Compound  Symmetry  Case  Theory  Bader charge of the Fe atom in charge state 0 [e]  Bader charge of the Fe atom in charge state -1 [e]
ordered AlSb0.5As0.5  P-4m2  Fe incorporated on the Al sublattice, an ordered alloy  r2SCAN+rVV10  0.72  0.64